Simulation summary

When C8H28F6N2O4V2 (P-1) (at 1 GPa) is calculated with r2SCAN+D3(BJ), the minimum optical phonon frequency ω_min at the Γ point (imaginary modes negative) is 50.29 cm-1. We ran PET-OMat-S (machine-learned potential) on Hf4Mn (#72) and found that its minimum optical phonon frequency ω_min at the Γ point (imaginary modes negative) is 42.28 cm-1. When MnCu3Al2 (#123) is calculated with MACE-MPA-0 (machine-learned potential) (remark: not the ground state), the minimum optical phonon frequency ω_min at the Γ point (imaginary modes negative) is 108.5 cm-1. When Ni7Si (#187) is calculated with PET-OMat-S (machine-learned potential), the minimum optical phonon frequency ω_min at the Γ point (imaginary modes negative) is 82.76 cm-1. We ran PET-MAD-S 1.6 (machine-learned potential) on MgTl2CdF6 (P4/mmm) and found that its minimum optical phonon frequency ω_min at the Γ point (imaginary modes negative) is 31.99 cm-1. When MnTiBr6 (#148) is calculated with PBEsol, the minimum optical phonon frequency ω_min at the Γ point (imaginary modes negative) is 57.37 cm-1. We ran r2SCAN on YScN2 (#166) and found that its minimum optical phonon frequency ω_min at the Γ point (imaginary modes negative) is 168.2 cm-1. When Mg2NbSb3 (#63) is calculated with SevenNet-l3i5 (machine-learned potential), the minimum optical phonon frequency ω_min at the Γ point (imaginary modes negative) is 17.86 cm-1. We ran r2SCAN on ZrCo2 (Fd-3m) (remark: doubtful: the cells may be in different spin or electronic states, so their differences needn't come from the stated change) and found that its minimum optical phonon frequency ω_min at the Γ point (imaginary modes negative) is 114.0 cm-1. We ran PET-OMat-S (machine-learned potential) on Hf3Pt2NiSi3 (Imm2) and found that its minimum optical phonon frequency ω_min at the Γ point (imaginary modes negative) is 87.44 cm-1. When Sc5MnPd4 (#123) is calculated with SevenNet-l3i5 (machine-learned potential), the minimum optical phonon frequency ω_min at the Γ point (imaginary modes negative) is 38.48 cm-1. We ran HSE06 on BaCa2Zn2MgCd (#160) and found that its minimum optical phonon frequency ω_min at the Γ point (imaginary modes negative) is 49.09 cm-1. When Ti4C2PSe (#187) is calculated with PBEsol, the minimum optical phonon frequency ω_min at the Γ point (imaginary modes negative) is 151.5 cm-1. When C5H12N2S (#14) (at 1 GPa) is calculated with r2SCAN+D3(BJ), the minimum optical phonon frequency ω_min at the Γ point (imaginary modes negative) is 43.48 cm-1. We ran HSE06 on V2RhNi (P4/mmm) and found that its minimum optical phonon frequency ω_min at the Γ point (imaginary modes negative) is 121.6 cm-1. When Cd4Ag4Bi3Sb (#107) is calculated with r2SCAN, the minimum optical phonon frequency ω_min at the Γ point (imaginary modes negative) is 19.24 cm-1. When Zr3Pt4Ge4 (#71) is calculated with PET-OMat-S (machine-learned potential), the minimum optical phonon frequency ω_min at the Γ point (imaginary modes negative) is 34.14 cm-1. We ran MACE-MPA-0 (machine-learned potential) on Pb2HfNbSe6 (#123) and found that its minimum optical phonon frequency ω_min at the Γ point (imaginary modes negative) is -88.45 cm-1. When C9H5F3MoO3 (#1) (at 8 GPa) is calculated with PET-OMat-S+D3(BJ) (machine-learned potential), the minimum optical phonon frequency ω_min at the Γ point (imaginary modes negative) is 64.35 cm-1. We ran MACE-MPA-0 (machine-learned potential) on CdAl2C (#194) and found that its minimum optical phonon frequency ω_min at the Γ point (imaginary modes negative) is 37.59 cm-1. We ran PET-OMat-S+D3(BJ) (machine-learned potential) on Ga2SeS (R3m) (-1% biaxial strain in the (0001) plane) and found that its minimum optical phonon frequency ω_min at the Γ point (imaginary modes negative) is 59.54 cm-1. When Cd6Zn2Se5Te3 (#156) is calculated with Stillinger-Weber (force field), the minimum optical phonon frequency ω_min at the Γ point (imaginary modes negative) is 21.61 cm-1. When IFCl2 (P-1) is calculated with PET-MAD-S 1.6+D3(BJ) (machine-learned potential), the minimum optical phonon frequency ω_min at the Γ point (imaginary modes negative) is 44.46 cm-1. When Cs3RbCl4 (#229) is calculated with PET-MAD-S 1.6 (machine-learned potential), the minimum optical phonon frequency ω_min at the Γ point (imaginary modes negative) is -27.52 cm-1. We ran PBEsol on Ir7Ga (#225) and found that its minimum optical phonon frequency ω_min at the Γ point (imaginary modes negative) is 78.35 cm-1. When VIrCoGa (F-43m) is calculated with SevenNet-l3i5 (machine-learned potential), the minimum optical phonon frequency ω_min at the Γ point (imaginary modes negative) is -53.68 cm-1. When NbRu4Al3 (#65) is calculated with PBEsol, the minimum optical phonon frequency ω_min at the Γ point (imaginary modes negative) is 139.4 cm-1. We ran PET-OMat-S (machine-learned potential) on Ti3Au2In (#123) and found that its minimum optical phonon frequency ω_min at the Γ point (imaginary modes negative) is 58.48 cm-1. We ran PBEsol on Nb7Cr (#139) and found that its minimum optical phonon frequency ω_min at the Γ point (imaginary modes negative) is 110.3 cm-1. When Ti4NbMoNi2 (P4/mmm) is calculated with PBEsol, the minimum optical phonon frequency ω_min at the Γ point (imaginary modes negative) is 86.61 cm-1. When Zr8Ru3Zn (P4/mmm) is calculated with PBEsol, the minimum optical phonon frequency ω_min at the Γ point (imaginary modes negative) is 43.83 cm-1. When VAu3 (#139) is calculated with PBEsol (remark: not the ground state), the minimum optical phonon frequency ω_min at the Γ point (imaginary modes negative) is 92.91 cm-1.